Calculated properties

Within LDA, La₂Hf₂O₅Se₂ in I4/mmm is found to have a formation energy from the elements of -3.40 eV per atom. Within PBEsol, YPt4CuGa2 in P4/mmm is found to have a formation energy from the elements of -0.65 eV per atom. ordered Mg₀.₂₅Cd₀.₇₅Se₀.₂₅Te₀.₂₅S₀.₅ in Amm2 was studied in r2SCAN, where its formation energy from the elements equals -0.88 eV per atom. Within WC, ordered In₀.₇₅Ga₀.₂₅Bi in P4̄m2 (remark: doubtful: it includes the strain energy of another functional's geometry) is found to have a formation energy from the elements of 0.07 eV per atom.